Ba2HgH6 (I4/mmm) | PET-OMAD-S (machine-learned potential) | ΔH_f -0.33 eV/atom
HfO8V3 (Pmmm) | r²SCAN (remark: doubtful: it includes the strain energy of another functional's geometry) | ΔH_f -2.87 eV/atom